Calculated properties

[ωB97M-V/C-PCM//B3LYP-D4] the aqueous cleavage of the B-O bond of B(OH)2-OSi(OH)3 (a cluster model of borosilicate glass) by acid hydrolysis with H3O⁺, no further explicit waters, etchant at 1 mol/L, associative path (remark: this method missed its lab check; the change with temperature is unreliable; with so few waters the separated reactants lie too high, so the etchant seems too reactive): common logarithm of the transition-state theory (TST) rate per bond per second in 1 molar etchant at 80 °C = 2.0, common logarithm of the transition-state theory (TST) rate per bond per second in 1 molar etchant at 160 °C = 4.0
[r2SCAN-D4/SMD//B3LYP-D4] aqueous etch step in which H2O, aided by the F⁻ ion, breaks the Si-Ge bond of the SiGe model cluster Si(GeH3)(OH)2-GeH3, 3 further explicit waters, etchant at 1 mol/L, direct path with no adduct (remark: this method missed its lab check; the change with temperature is unreliable; ωB97M-V's barriers for Ge and SiGe are far above those from measured etch rates): common logarithm of the transition-state theory (TST) rate per bond per second in 1 molar etchant at 80 °C = 3.4
[r2SCAN-D4/SMD//B3LYP-D4] the aqueous cleavage of the Si-C bond of Si(OSiH3)3-CH3 (a cluster model of a low-k organosilicate) by OH⁻ with N(CH3)4⁺, 3 further explicit waters, etchant at 1 mol/L, its parts already together, associative path (remark: this method missed its lab check; the change with temperature is unreliable): log10(k_Eyring/s⁻¹) per bond at 80 °C with 1 mol/L pre-associated etchant = -7.8
[PBE0-D3(BJ)/SMD//B3LYP-D4] neutral In–N bond hydrolysis in In(OH)2(H2O)–NHIn(OH)2(H2O) (InN cluster model) in water, 3 further explicit waters, in pure water, hydrolysis (remark: this method missed its lab check; the change with temperature is unreliable; the metal has fewer neighbors than in many solids, so may react far more easily than its film; the metal may hold too few waters; ωB97M-V's barriers on metals are below measured ones; forms with a further bridge, which can be much lower, were left out): decadic logarithm of the Eyring–Polanyi rate per bond in s⁻¹ at 80 °C in neat water = 4.4, decadic logarithm of the Eyring–Polanyi rate per bond in s⁻¹ at 160 °C in neat water = 6.0
[LC-ωPBE-D3(BJ)/SMD//B3LYP-D4] the aqueous cleavage of the Si-Si bond of Si(SiH3)(OH)2-SiH3 (a cluster model of silicon) by HF2⁻ with NH4⁺, 3 further explicit waters, etchant at 1 mol/L, its parts already together, associative path (remark: this method missed its lab check; the change with temperature is unreliable): log10(k_Eyring/s⁻¹) per bond at 80 °C with 1 mol/L pre-associated etchant = 0.4
[PBE0-D3(BJ)/SMD//B3LYP-D4] breaking of the In-O bond in a cluster model of In2O3, InF2(H2O)-OIn(OH)2(H2O), on reaction with HF in the aqueous phase, 3 further explicit waters, etchant at 1 mol/L, a path on which the metal first binds the new group (remark: this method missed its lab check; the change with temperature is unreliable; the metal has fewer neighbors than in many solids, so may react far more easily than its film; the metal may hold too few waters; ωB97M-V's barriers on metals are below measured ones; forms with a further bridge, which can be much lower, were left out): common logarithm of the transition-state theory (TST) rate per bond per second in 1 molar etchant at 80 °C = 6.3
[LC-ωPBE-D3(BJ)/SMD//B3LYP-D4] breaking of the In-N bond in a cluster model of InN, In(OH)2(H2O)-NHIn(OH)2(H2O), on reaction with H3PO4 in the aqueous phase, 3 further explicit waters, etchant at 1 mol/L, a path on which the metal first binds the new group (remark: this method missed its lab check; the change with temperature is unreliable; the metal has fewer neighbors than in many solids, so may react far more easily than its film; the metal may hold too few waters; ωB97M-V's barriers on metals are below measured ones; forms with a further bridge, which can be much lower, were left out): common logarithm of the transition-state theory (TST) rate per bond per second in 1 molar etchant at 80 °C = 0.6, common logarithm of the transition-state theory (TST) rate per bond per second in 1 molar etchant at 160 °C = 2.8
[PBE0-D3(BJ)/SMD//B3LYP-D4] neutral Si–O bond hydrolysis in SiF3–OSi(OH)2F (SiO2 cluster model) in water, 3 further explicit waters, in pure water, associative path (remark: this method missed its lab check; the change with temperature is unreliable): decadic logarithm of the Eyring–Polanyi rate per bond in s⁻¹ at 80 °C in neat water = 8.1, decadic logarithm of the Eyring–Polanyi rate per bond in s⁻¹ at 160 °C in neat water = 7.3
[DLPNO-CCSD(T)/CBS//B3LYP-D4 plus ωB97M-V/SMD solvation] aqueous oxidation of the Si-Si bond of SiH3-SiH3 (a cluster model of silicon) by peracetic acid, 3 further explicit waters, etchant at 1 mol/L, one-step oxidation (remark: this method missed its lab check; the change with temperature is unreliable): common logarithm of the transition-state theory (TST) rate per bond per second in 1 molar etchant at 80 °C = -5.5
[DLPNO-CCSD(T)/CBS//B3LYP-D4 plus ωB97M-V/SMD solvation] aqueous cleavage of the Si-H bond of SiH(SiH3)2-H (a cluster model of silicon) by two HF, 3 further explicit waters, etchant at 1 mol/L, its parts already together, associative path (remark: this method missed its lab check; the change with temperature is unreliable): log10(k_Eyring/s⁻¹) per bond at 80 °C with 1 mol/L pre-associated etchant = -4.7
[ωB97M-V/C-PCM//B3LYP-D4] Si-N cleavage reaction in silicon nitride wet etching by aqueous HF2⁻ (model cluster Si(OH)3-N(SiH3)2), 3 further explicit waters, etchant at 1 mol/L, associative path (remark: this method missed its lab check; the change with temperature is unreliable; ωB97M-V's Si-N barriers are far below those from measured etch rates): common logarithm of the transition-state theory (TST) rate per bond per second in 1 molar etchant at 80 °C = 0.6
[LC-ωPBE-D3(BJ)/SMD//B3LYP-D4] aqueous cleavage of the Si-N bond of Si(OH)2-NH in the ring Si(OH)2NH(SiH2NH)3 (a cluster model of silicon nitride) by HF with H3O⁺, 3 further explicit waters, etchant at 1 mol/L, its parts already together, associative path (remark: this method missed its lab check; the change with temperature is unreliable; ωB97M-V's Si-N barriers are far below those from measured etch rates): log10(k_Eyring/s⁻¹) per bond at 80 °C with 1 mol/L pre-associated etchant = 7.0
[LC-ωPBE-D3(BJ)/SMD//B3LYP-D4] Si–Si oxidation in Si(SiH3)2F–SiH3 (Si cluster model) by CH3COOOH(aq), 3 further explicit waters, etchant at 1 mol/L, multistep oxidation (remark: this method missed its lab check; the change with temperature is unreliable): common logarithm of the transition-state theory (TST) rate per bond per second in 1 molar etchant at 80 °C = -3.2
[ωB97M-V/C-PCM//B3LYP-D4] rupture of the silicon–carbon bond of the low-k organosilicate model compound Si(OH)3-CH3 by the NH2O⁻ anion in an aqueous medium, 3 further explicit waters, etchant at 1 mol/L, associative path (remark: this method missed its lab check; the change with temperature is unreliable; B3LYP-D4 and ωB97M-V disagree, so the saddle may be misplaced): common logarithm of the transition-state theory (TST) rate per bond per second in 1 molar etchant at 80 °C = -7.6
[ωB97M-V/C-PCM//B3LYP-D4] Ge(OH)3-OSi(OH)3 + HF2⁻ reaction (aqueous, Ge-O cleavage, SiGe oxide cluster model), 3 further explicit waters, etchant at 1 mol/L, associative path (remark: this method missed its lab check; the change with temperature is unreliable): common logarithm of the transition-state theory (TST) rate per bond per second in 1 molar etchant at 80 °C = 8.5
[ωB97M-V/C-PCM//B3LYP-D4] the aqueous cleavage of the Si-O bond of Si(OSiH3)2F-OSiH3 (a cluster model of SiO2) by NH2O⁻, 3 further explicit waters, etchant at 1 mol/L, associative path (remark: this method missed its lab check; the change with temperature is unreliable): common logarithm of the transition-state theory (TST) rate per bond per second in 1 molar etchant at 80 °C = 2.8
[ωB97M-V/C-PCM//B3LYP-D4] reaction of SiH(OH)2-NHSiH3 (SiN cluster model) with liquid water to break the Si-N bond, 3 further explicit waters, in pure water, direct path with no adduct (remark: this method missed its lab check; the change with temperature is unreliable; ωB97M-V's Si-N barriers are far below those from measured etch rates): decadic logarithm of the Eyring–Polanyi rate per bond in s⁻¹ at 80 °C in neat water = -1.6, decadic logarithm of the Eyring–Polanyi rate per bond in s⁻¹ at 160 °C in neat water = -0.3
[PBE0-D3(BJ)/SMD//B3LYP-D4] Ga(OH)2(H2O)–PH2 + H3O⁺(aq) (Ga–P acid hydrolysis, GaP cluster model), no further explicit waters, etchant at 1 mol/L, hydrolysis (remark: this method missed its lab check; the change with temperature is unreliable; the metal has fewer neighbors than in many solids, so may react far more easily than its film; the metal may hold too few waters; with so few waters the separated reactants lie too high, so the etchant seems too reactive; ωB97M-V's barriers on metals are below measured ones): common logarithm of the transition-state theory (TST) rate per bond per second in 1 molar etchant at 80 °C = 2.3, common logarithm of the transition-state theory (TST) rate per bond per second in 1 molar etchant at 160 °C = 4.2
[ωB97M-V/C-PCM//B3LYP-D4] Si-N cleavage reaction in silicon nitride wet etching by aqueous OH⁻ (model cluster Si(NH2)3-NHSiF3), 3 further explicit waters, etchant at 1 mol/L, associative path (remark: this method missed its lab check; the change with temperature is unreliable; ωB97M-V's Si-N barriers are far below those from measured etch rates): common logarithm of the transition-state theory (TST) rate per bond per second in 1 molar etchant at 80 °C = 0.4
[PBE0-D3(BJ)/SMD//B3LYP-D4] breaking of the Al-Sb bond in a cluster model of AlSb, Al(OH)2(H2O)-SbH2, on reaction with HF in the aqueous phase, 3 further explicit waters, etchant at 1 mol/L, a path on which the metal first binds the new group (remark: this method missed its lab check; the change with temperature is unreliable; the metal has fewer neighbors than in many solids, so may react far more easily than its film; the metal may hold too few waters; ωB97M-V's barriers on metals are below measured ones): common logarithm of the transition-state theory (TST) rate per bond per second in 1 molar etchant at 80 °C = 6.6
[ωB97M-V/C-PCM//B3LYP-D4] the aqueous cleavage of the Ge-O bond of GeF3-OGe(OH)3 (a cluster model of GeO2) by H3PO4, 3 further explicit waters, etchant at 1 mol/L, associative path (remark: this method missed its lab check; the change with temperature is unreliable): common logarithm of the transition-state theory (TST) rate per bond per second in 1 molar etchant at 80 °C = 3.8, common logarithm of the transition-state theory (TST) rate per bond per second in 1 molar etchant at 160 °C = 5.4
[r2SCAN-D4/SMD//B3LYP-D4] the aqueous cleavage of the Si-Si bond of SiH(OH)-SiH2 in the ring SiH(OH)(SiH2)3 (a cluster model of amorphous silicon) by HF, 3 further explicit waters, etchant at 1 mol/L, associative path (remark: this method missed its lab check; the change with temperature is unreliable): common logarithm of the transition-state theory (TST) rate per bond per second in 1 molar etchant at 80 °C = 3.9
[PBE0-D3(BJ)/SMD//B3LYP-D4] aqueous oxidation of the Ge-Ge bond of GeH2(GeH3)-GeH3 (a cluster model of germanium) by H2O2 with F⁻, 3 further explicit waters, etchant at 1 mol/L, its parts already together, one-step oxidation (remark: this method missed its lab check; the change with temperature is unreliable; ωB97M-V's barriers for Ge and SiGe are far above those from measured etch rates): log10(k_Eyring/s⁻¹) per bond at 80 °C with 1 mol/L pre-associated etchant = -10.5
[r2SCAN-D4/SMD//B3LYP-D4] the aqueous cleavage of the Si-Si bond of Si(OH)3-SiH3 (a cluster model of silicon) by OH⁻, 3 further explicit waters, etchant at 1 mol/L, associative path (remark: this method missed its lab check; the change with temperature is unreliable): common logarithm of the transition-state theory (TST) rate per bond per second in 1 molar etchant at 80 °C = 5.4